hybrid DFT (HSE06) gives the H-decorated V_C near the SiO2/polar-face 4H-SiC interface (3.8 Å inside 4H-SiC from interface 1, SiO2/4H-SiC on the (0001) Si face) (remark: one site in one model; a metastable level; this method missed its lab check) a thermodynamic transition level ε(+3/+2) relative to the 4H-SiC valence band maximum of 0.65 eV and a thermodynamic transition level ε(+2/+1) relative to the 4H-SiC valence band maximum of 0.56 eV.